DFT results

Crystal	Space group	Case	Functional	Remark	Result
the reaction Rh(MeCp)(chd)* → Rh(MeCp)* + chd* on Rh(111) precovered with 7.6 CO per nm²	-	1.57 nm² cell, chd: 1,3-cyclohexadiene	RPBE//rev-vdW-DF2	the barrier may be too high, as the path starts above the reactants' lowest state; the clean surface's value is doubtful	transition-state destabilisation relative to the clean surface, both energies referenced to the gas (positive = less stable) 0.73 eV
OsSi	No. 221	free-standing [110] NW (diameter 0.97 nm), modeled as a periodic Os₁₂Si₁₂ cell of 24 atoms	PBEsol on rescaled r2SCAN geometries	-	DOS at E_F 0.376 states/(eV atom)
OH-terminated α-cristobalite SiO₂(101) with 4.9 OH nm⁻² as single silanols	-	reaction In-O-H* + SiCl4 → In-O-SiCl3* + HCl (next cycle's ligand exchange; following O-H* + InMe3 → O-InMe2* + CH4 and then O-InMe2* + H2O → O-InMe(OH)* + CH4 and then O-InMe(OH)* + H2O → O-In(OH)2* + CH4; the grafted In is bonded to one O and one OH of the surface), A_cell = 1.63 nm²	RPBE//r2SCAN+rVV10	not checked against measurements; other bonds change too; the starting surface has a lower form	overall reaction energy ΔE (isolated reactants → isolated products) -0.24 eV; reaction energy from isolated reactants to adsorbed products (before desorption) -0.25 eV; energy of desorption of the volatile reaction product 0.01 eV
monoclinic ZrO₂	-	substitutional Ge on the Zr site complexed with substitutional C on the O site (Ge_Zr–C_O), charge +1, spin 1/2, on the O site with 4 Zr at a mean 2.21 Å, about C1 symmetry, nucleus: Zr with 7 O at 2.02 to 2.33 Å, 3.24 Å from the atom with the most spin	DD-PBE0 on HSE06 geometries	this charge is never the stable one; the isotropic part lacks core polarization	b(⁹¹Zr) (axial hf coupling, A∥ = a + 2b) -1.47 MHz
tin at the coincidence-lattice interface between Ru(0001) and the Si-terminated (111) face of cubic 3C-SiC	-	A = 0.76 nm² per solute, coincidence lattice of 4:3 surface meshes, azimuthal rotation 30°, SiC strained by 1.4% and 1.4%	RPBE	the same calculation in r2SCAN missed its lab check; an idealized interface, with no sites tried inside the SiC; includes a transfer of charge that parted faces wouldn't have	Rice-Wang strengthening energy per solute atom (positive = strengthening, negative = embrittling), solute remaining on the SiC surface -1.61 eV
hafnon (HfSiO₄)	-	H in an interstitial position complexed with substitutional Y on the Hf site (Hᵢ–Y_Hf), charge -1, spin 1/2, about C1 symmetry, nucleus: Hf with 8 O at 2.09 to 2.33 Å, 4.07 Å from the atom with the most spin	PBEsol on HSE06 geometries	this charge is never the stable one	integrated spin magnetization in the atom's Voronoi volume 0.013 electrons
amorphous mixed oxide of indium, gallium and zinc in the atomic proportions 1:3:6	-	O atom (bonded to 1 Ga and 2 Zn at 1.82 to 1.92 Å), undefected host, quenched structure no. 7	HSE06 on r2SCAN geometries	such values missed their lab check; a learned potential made the glass	¹⁷O quadrupolar coupling constant C_Q 5.48 MHz
H loss from AlH(N(CH₃)₂)* to form Al(N(CH₃)₂)* + H* on RuAl(110) (Al/Ru-terminated)	-	-	rev-vdW-DF2	-	aluminum-hydrogen distance in the activated complex (bond being broken) 2.50 Å; abs(ν_imag) at the TS, rigid slab 388 cm⁻¹; net QTAIM charge on the adsorbate in the transition state 0.85 e; ΔE_ZPE‡ for the forward reaction -0.05 eV
Al₃Ir	No. 194	freestanding 1.93 nm (0001) film, 15 atomic planes, both surfaces truncated at the Al plane 1.32 Å above the next Al/Ir plane	DFT-r2SCAN	not checked against measurements; magnetic here, unlike the bulk, perhaps spuriously	per-atom excess energy E_exc vs. bulk (0 K) 0.144 eV per atom; surface excess energy based on nominal area at 0 K 1.46 J/m^2
ferroelectric Pca2_1 Hf₀.₅Zr₀.₅O₂(001) film sandwiched between Mo(110) electrodes under short-circuit conditions	-	8 cation layers, chemically ordered alloy, +1% biaxial epitaxial strain, body-centered cubic Mo strained into lattice match with the film, sharp-interface monodomain model, P relative to Fm-3m fluorite	RPBE on r2SCAN+rVV10 geometries	not checked against measurements	E_z in the film (+z along the out-of-plane polarization) -1.0 MV/cm
atom of chlorine bound to the silicon-terminated (110) face of Mo₃Si already covered with 17.7 fluorine atoms per square nanometer	-	slab cell with a surface area of 1.35 nm²	rev-vdW-DF2	this method missed its lab check on clean surfaces; the surface itself rearranges; the layer rearranges into a higher form than its reference, and a lower one may exist	binding energy to the surface (negative if bound) -2.27 eV; change in E_ads with respect to the pristine surface (positive = less strongly bound) 1.08 eV
HCl-mediated Ge–O bond cleavage in Ge(GeH₃)₃–OGeH₃ in water, a cluster model of germanium's native oxide	-	extra explicit H2O: 3, etchant: 1 mol/L, preassociated, mechanism: associative	B3LYP-D4/C-PCM	this method missed its lab check; rough, as its top isn't a saddle	free energy rise between the two structures that determine the ωB97M-V barrier (25 °C) 23.4 kJ mol⁻¹